DFT results

Al(CH$_3$CH(CH$_2$)CH$_3$)3Cl on Al/Ru-terminated RuAl(110) by rev-vdW-DF2 -> minimum adsorbate–surface Cl–Ru distance 2.45 Å, maximum Al-C bond length within the adsorbate 2.06 Å, longest C–C bond in the adsorbed species 1.54 Å, r(C–H) within the adsorbate 1.16 Å, r(Al–Cl) within the adsorbate 2.35 Å